Computed values

At the r2SCAN meta-GGA level, oxygen vacancy with incorporated nitrogen near the interface between amorphous HfO₂ and the amorphous In₂O₃ beneath it (5.4 Å from interface 1 on the amorphous HfO₂ side) (remark: one site in one model; not checked against measurements) shows a binding energy of N relative to a free N atom (positive if bound), charge state 0 before and after binding of 5.72 eV. According to one-shot HSE06 on r²SCAN+rVV10 orbitals and geometries, a substrate-free ZrO₂ film with a thickness of 6 cation layers, cut parallel to the (011) plane of the polar Pca21 crystal (c-axis polarization, per 38 Å² cell: 1 extra F⁻ on the positive side, 1 F in place of O on the negative side) (remark: not checked against measurements; the k-mesh can miss a band edge) has an ionisation potential at the positive polar surface of 8.91 eV, an ionization potential of the negatively polarized surface of 7.05 eV, an electron affinity of the positive polar surface of 3.73 eV, a χ (P⁻ surface) of 1.87 eV and a computed energy gap (counting any surface states) of 5.2 eV. At the r2SCAN meta-GGA level, Mo substituting for Si at the metastable form of the coincidence interface of tetragonal MoSi2(110) with O-terminated α-quartz SiO2(0001) (substituting on the most compressed Si site, one antisite atom per 1.59 nm², matched at 9:7 surface cells, rotated by 19°, SiO2 strained by 4.4% and 4%) (remark: not checked against measurements; an idealized interface, with no sites tried inside the SiO2; the partner has distorted; the clean interface may be only metastable; the host has moments that may be an artifact) shows a solute segregation energy, referenced to a substitutional site in bulk MoSi₂ (negative values favour segregation) of -1.62 eV. At the scalar-relativistic r²SCAN level, an isolated pair of neutral Lu and Au atoms (lowest electronic state found, relative to the separate atoms) (remark: not checked against measurements) shows a V(r = 1 Å) of 289.6 eV, a V(r = 1.1 Å) of 178.1 eV, a V(r = 1.2 Å) of 111.3 eV, a V(r = 1.3 Å) of 70.13 eV, a V(r = 1.4 Å) of 44.16 eV and a V(r = 1.5 Å) of 27.47 eV.